DFT results

Q: What does a thermal average over PBEsol's bands (fitted to HSE06's, with spin-orbit coupling) give for 3R-ZrCl2 (R3m)?
A: The conduction-band conductivity mass m*_σ based on HSE06 band energies is 0.728 m_0 and the valence-band conductivity effective mass based on HSE06 bands is 0.621 m_0.